Computed values

formula	space group	system	functional	remark	result
SiH3SiH2SiH2 on Si-terminated tetragonal WSi2(112) at an initial Si adatom coverage of 14.5 × 10¹⁴ cm⁻²	-	lateral cell area: 1.24 nm²	optB88-vdW//rev-vdW-DF2	the same calculation in rev-vdW-DF2 missed its lab check on clean surfaces; an adsorbed state may be short-lived; the search may have missed a lower arrangement of the layer	E_f (vs. SiH4(g), H2(g)) -1.17 eV; shift in adsorption energy vs. the clean surface (positive if weaker) -0.07 eV
α-cristobalite SiO2(101) at a hydroxyl coverage of 4.9 nm⁻² (one OH per silanol Si)	-	reaction O-SiH(NMe2)(OH)* + H2O → O-SiH(OH)2* + HNMe2 (co-reactant's ligand exchange; following O-H* + SiH(NMe2)3 → O-SiH(NMe2)2* + HNMe2 and then O-SiH(NMe2)2* + H2O → O-SiH(NMe2)(OH)* + HNMe2; the grafted Si is bonded to one O of the surface), lateral cell size 1.63 nm²	HSE06-D3(BJ)//r2SCAN+rVV10 with a CCSD(T) cluster correction	r2SCAN+rVV10 missed its lab check on barriers; a higher saddle may lie on the way	energy barrier relative to the adsorbed reactants 0.90 eV; relative energy of the TS (separated reactants = 0) 0.06 eV
reaction 9 Cu(P(CH3)3)(acac)(g) + 9 [Al(CH3)2Cl]2(g) → Cu9Al4(s) + 9 Al(acac)Cl2(g) + 5 Al(CH3)3(g) + 9 P(CH3)3(g) + 21 CH3(g)	-	acac: acetylacetonate	RPBE//rev-vdW-DF2	this method missed its lab check, putting depositions too far uphill	electronic contribution to the reaction energy 24.16 eV; free energy of reaction, ΔG_r, at 200 °C and a partial pressure of 1 bar for each gas 4.35 eV; free energy of reaction, ΔG_r, at 300 °C and a partial pressure of 1 bar for each gas 0.80 eV; free energy of reaction, ΔG_r, at 400 °C and a partial pressure of 1 bar for each gas -2.70 eV
TiSi2	Cmcm	Be_Ti	RPBE on r2SCAN geometries	not checked against measurements	defect formation energy of dissolved Be, chemical potentials fixed by bulk Be and bulk Ti 3.59 eV
zinc-blende GaSb	F-43m	Ta on Ga's site, neutral, 2 unpaired electrons	PBEsol (partly with r2SCAN force constants) + T-matrix and Boltzmann transport	the same calculation in r2SCAN missed its lab check; leaves out scattering by the defect's spin or reorientation; the host's gap nearly or wholly closes in this functional; sensitive to a small gap between the defect's levels	κ_ph (T = 300 K, n_def = 1 × 10¹⁷ cm⁻³) 29.8 W/(m·K); k_L (300 K, defect conc. 1e18 cm⁻³) 29.0 W/(m·K); 300 K lattice thermal conductivity at a defect density of 1E19 cm-3 24.1 W/(m·K); lattice thermal conductivity (LTC) with 1 × 10^20 defects/cm^3 at room temperature 14.2 W/(m·K); lattice part of the thermal conductivity at room temperature with 1 × 10²¹ defects per cm³ 5.99 W/(m·K)
bare Ag(111)	-	ordered monolayer of the phosphonic acid C8H19O3P (R-PO(OH)2 → RPO3* + H2, R = octyl), 4.63 molecules per nm², 1 per cell	BEEF-vdW on rev-vdW-DF2 geometries	this kind of calculation missed its lab check; such changes were mostly too negative	change in work function after coating (Δφ) 0.77 eV
α-AlF3	R-3c	Ca on Al's site	r2SCAN with HSE06 band edges	a further charge may be stable; this method missed its lab check	most positive stable charge state 0.00 e; lowest stable charge state -1 e
GaN(10-10)-supported Nb_2 cluster (bare support)	-	minimum-energy configuration found, non-reacted with the surface	DFT-PBEsol	the same calculation in r2SCAN+rVV10 missed its lab check; the intact adatom is only metastable; rests on an intact structure that is metastable against reacting with the surface	energy gain per atom on clustering of isolated adatoms (positive if clustering is favorable) 0.10 eV; energy required to detach a single atom from the cluster onto the bare surface as an isolated adatom 0.20 eV
TeO(C6H5O7)(OH)3²⁻ ion in water solution	-	octahedral, singlet, ligand bound by 1 alcohol O and 1 carboxyl O, protonated at carboxyl O; ligand, in any protonation state: citrate	B3LYP-D4/C-PCM with 12 explicit outer waters	-	d_mean(Te–O_alc) 2.000 Å; ⟨r(Te–O_carboxyl)⟩ 2.100 Å; average Te=O bond length 1.891 Å; average Te–O distance to the hydroxo ligands 1.961 Å; number of H-bonds donated by the solute to the outer waters 2; H-bond count with outer waters (solute as acceptor) 10
β-PbF2(111)	-	reaction Pb* + F* + SiI4(g) → PbI* + SiFI3(g) at a top Pb atom (originally bonded to 7 F), 1.35 nm² cell	ωB97M-V//r2SCAN+rVV10	not checked against measurements; may include a rearrangement of the surface	ligand-uptake reaction energy -1.29 eV
IrSi	Pnma	neutral Vac_Ir	DFT (r2SCAN)	not checked against measurements	E_f (bulk Ir reference) 1.83 eV
wurtzite Zn0.67Mg0.33O with Ce on 4.17% of the cation sites and compensating vacancies on 4.17% of the cation sites	-	stress-free, one quasi-random Zn28Mg16Ce2O48 cell, uniform polarization reversal through the layered hexagonal structure	DFT (LDA)	not checked against measurements	polarisation switching barrier 37.2 meV per formula unit; end-point energy difference of the switching path (final minus initial) at fixed dopant arrangement -7.9 meV per formula unit; spontaneous polarisation along c, taken as half the switched charge 72.3 μC/cm2
reaction Co(acac)3* + H* → Co(acac)2* + Hacac* on Al/Co-terminated CoAl(110)	-	Hacac: acetylacetone (enol), acac: acetylacetonate	r2SCAN+rVV10//rev-vdW-DF2	this method puts whole depositions too far uphill; the energy of spin polarization is rev-vdW-DF2's; the program warned about an electronic state; the slab's lower magnetic state isn't used	reaction energy relative to isolated adsorbed species, without coadsorbate interactions -0.90 eV
amorphous oxide of In and Ga in the atomic ratio 1:2	-	O atom (bonded to 3 Ga; 2.99 Å from the defect) at interstitial H (charge +1; as a hydroxyl; nearest metals Ga at 2.3 Å, In at 2.7 Å, Ga at 3.1 Å, In at 3.3 Å and Ga at 3.3 Å)	LAK on r2SCAN geometries	such values missed their lab check; a learned potential made the glass	¹⁷O C_Q 5.21 MHz
monolayer PtS2 on a polar monolayer of α-In2Se3-type Ga2Te3	-	2×2 on √3×√3 cells, rotated by 30°, the polar layer strained to fit, the polar layer's dipole towards PtS2, which lies on its fourfold side	HSE06 on r2SCAN+rVV10 geometries	not checked against measurements	calculated energy gap 0.37 eV
I-covered W(110) at a coverage of 10.6 I atoms/nm², starting from the clean surface	-	reaction HI(g) → I(surface) + 1/2 H2(g), A = 0.85 nm² per surface cell	RPBE//r2SCAN+rVV10	r2SCAN+rVV10 missed its lab check; a rebuilt layer, which a real surface needn't reach	average reaction energy from zero to this coverage -0.68 eV